Computed values

gas-phase dissociative electron attachment e⁻ + MgCp(NHMe) → MgCp⁻ + NHMe
functional: CCSD(T)//ωB97X-D3(BJ)
remark: not checked against measurements
Eth (thermochemical, 0 K): 2.27 eV

a 5-atom Sb cluster on bare rutile TiO2(110), unreacted with the surface
functional: rev-vdW-DF2
remark: the same calculation in r2SCAN+rVV10 missed its lab check; depends on the slab's thickness
flat-lying to heaped or upright conversion energy: -0.74 eV

the aqueous conversion of [Sn(C2H8NO)2(OH)2]²⁺ (distorted seesaw, singlet, ligand bound by 2 alcohol OH, protonated at amine N ×2 and coordinated alcohol O ×2) to [Sn(C2H7NO)2]²⁺ (seesaw, singlet, ligand bound by 2 alcohol OH and 2 amine N, protonated at coordinated alcohol O ×2), balanced by liquid water; ligand, in any protonation state: ethanolamine
functional: PBE0-D3(BJ)/SMD//B3LYP-D4 with no outer waters
remark: not checked against measurements
standard ΔG at 25 °C: -6.6 kJ mol⁻¹

amorphous Ga-Zn oxide (Ga:Zn = 5:1), O atom (neighbours Ga at 1.82 Å (which has 4 O), Ga at 1.85 Å (3 O), Ga at 1.86 Å (5 O); 2.46 Å from the defect) at an O vacancy holding one H (charge -1; as H on metal; the missing O was bonded to 3 Ga; nearest metals Ga at 1.5 Å, Ga at 1.5 Å, Ga at 1.8 Å, Ga at 3.3 Å and Ga at 3.5 Å)
functional: DFT (r2SCAN)
remark: not checked against measurements; a learned potential made the glass; metals trap two of the electrons; without the cell's charged background, about 0.2 eV higher per unit of positive charge; with the core hole its sign may differ
initial-state ΔBE(O 1s) vs. the O mean in the defect-free film: -0.26 eV
defect-induced initial-state shift in the O 1s binding energy of the same atom: -0.47 eV

bare copper (100) substrate, band of the symmetric C-H stretch of CH3 bonded to Si (3 modes per cell) at the reacting site after the step SiMe3(NMe2) → SiMe3* + NMe2*, cell covering 1.0 square nanometres
functional: DFT-PBEsol
remark: not checked against measurements; the product may have lower forms
integrated IR absorption intensity per cell, polarised along the surface normal: 11 km/mol

reaction Hf(CH3O)(MeCp)2(CH3)* → Hf(MeCp)2(CH3)* + CH3O* on Si-terminated HfSi(210) (axes b < c < a)
functional: rev-vdW-DF2
remark: this method puts whole depositions too far uphill
energy change of the surface reaction, each species adsorbed on its own: -0.10 eV

interstitial hydrogen in amorphous indium gallium zinc oxide (In:Ga:Zn = 2:1:1), 171-atom supercell, sample 3
functional: HSE06 + transition-state theory with r²SCAN prefactors
remark: a learned potential made the glass; the activation energy is too high, to judge by measurements
Arrhenius Ea of defect diffusivity D, charge +1, 100–400 °C: 1.27 eV
log10 of the diffusion prefactor in cm²/s (charge +1, 100 to 400 °C): -0.7

[Ag(C₃H₄N₂)(H₂O)₂]⁺(aq) + C₃H₄N₂(aq) ⇌ [Ag(C₃H₄N₂)₂]⁺(aq) + 2 H₂O, ligand, in any protonation state: pyrazole
functional: ωB97M-V/SMD//B3LYP-D4 with 12 explicit outer waters
remark: this method missed its lab check; the method's mean absolute error on like measurements is 2.5 log units
log10 of the association constant at 25 °C: 2.4
ΔG°_rxn(25 °C): -14.0 kJ mol⁻¹

hydroxylated hexagonal La2O3(0001), with 10.0 OH per nm², In atom (in C2H6In; bonded to 2 C, and to 2 O of the surface) of the adsorbed product of the step O-H* + InMe3 → O-InMe2* + CH4, coverage 0.83 per nm²
functional: r²SCAN ΔSCF on r²SCAN+rVV10 geometries
remark: not checked against measurements; one of several forms of this termination; the surface is metastable, as it has a lower form; the product may have lower forms; a little less sure, as it converged slowly
core-level shift (CLS) of In 3d5/2 relative to indium coordinated by 3 C in a free trimethylindium molecule: -2.30 eV
final-state term of the In 3d5/2 CLS (total minus initial-state part) relative to In bonded to 3 C in gaseous InMe3: -1.19 eV

non-crystalline In–Ga–Zn oxide with [In]:[Ga]:[Zn] = 2:3:1, O atom (bonded to 1 In, 1 Ga and 1 Zn; 2.08 Å from the defect) at interstitial H (charge +1; as a hydroxyl; nearest metals Ga at 2.3 Å, Zn at 2.5 Å, In at 2.6 Å, Ga at 3.0 Å and In at 3.2 Å)
functional: HSE06 on r²SCAN geometries
remark: such values missed their lab check; a learned potential made the glass
¹⁷O quadrupolar coupling constant C_Q: -4.48 MHz

the aqueous cleavage of the Ge-Ge bond of GeH-Ge at a corner of a ten-atom cage cut from germanium and capped with H, as on a (111) face (a cluster model of germanium) by F⁻, 3 further explicit waters, etchant at 1 mol/L, direct path with no adduct
functional: ωB97M-V/SMD//B3LYP-D4
remark: this method missed its lab check; ωB97M-V's barriers for Ge and SiGe are far above those from measured etch rates
activation free energy at 25 °C (largest rise from the reactants or any earlier minimum): 160.2 kJ mol⁻¹
lg(k/s⁻¹) per bond from Eyring theory at 25 °C and c(etchant) = 1 mol/L: -15.3
per-bond log_10(k_TST/L mol⁻¹ s⁻¹) at 25 °C in the dilute limit: -15.3

an O vacancy with added S near the interface of amorphous Al2O3 on amorphous InGaZnO4, 0.6 Å into the amorphous Al2O3 from interface 1
functional: HISS
remark: one site in one model; the passivant doesn't stay bonded at the defect; includes a wider rearrangement of the stack; an unsure charge correction; its depth differs with its charge; the same calculation in HSE06 missed its lab check
E(+6/+4) − EV, with EV of amorphous InGaZnO₄: 1.76 eV

fluorinated monoclinic HfO₂(001) (7.6 bridging F per nm²) after a further 0.9 replacements per nm² of O by 2 F, recoil ejection of HfF from the surface, kick away from the surface along its normal, on HfF as a whole incl. bridging ligands, 5 Hf-O, 1 Hf-F and 1 F-Hf anchoring bonds, Hf 2.23 Å below the topmost atom, 1.06 nm² cell, 0 K
functional: r²SCAN molecular dynamics
remark: not checked against measurements
outward E_kin of HfF₂O after escape (estimate for 27.05 eV recoil): 3.88 eV
outward E_kin of HfF₂O after escape (estimate for 30.78 eV recoil): 10.21 eV

Sn at the coincidence interface of Cu(111) with two sheets of 2H-MoS2, one solute atom per 1.04 nm², with MoS₂ strained -0.2% and -0.2% to fit a 19:12 surface-cell match at 6.6° rotation
functional: r²SCAN+rVV10
remark: not checked against measurements; an idealized interface, with no sites tried inside the MoS2; includes a transfer of charge that parted faces wouldn't have
ΔE_seg (free surface) for a solute moving from a bulk Cu substitutional site onto the MoS₂ fracture surface, negative if bound: 1.85 eV

C substituting for O, with F added, near the a-SiO₂/a-InGaZnO₄ interface, 1.7 Å into the a-InGaZnO₄ from interface 1
functional: DFT (r2SCAN)
remark: one site in one model; includes a wider rearrangement of the stack; not checked against measurements
energy required to remove the F atom to a free neutral atom at fixed defect charge +2: 2.42 eV
energy required to remove the F atom to a free neutral atom at fixed defect charge +1: 3.34 eV

the reaction MoF5* + Si* → MoF4* + SiF* on Mo/Si-terminated tetragonal MoSi2(110)
functional: harmonic transition-state theory on r²SCAN+rVV10//rev-vdW-DF2
remark: the same calculation in rev-vdW-DF2 missed its lab check on barriers; a much lower path may exist
log10 k_fwd (s⁻¹ per site, unit coverages) at 200 °C: -1.1
log10 k_fwd (s⁻¹ per site, unit coverages) at 300 °C: 1.4
log10 k_fwd (s⁻¹ per site, unit coverages) at 400 °C: 3.1
common logarithm of the rate constant of the back reaction in s⁻¹ per site, at 300 °C and unit coverages: -6.4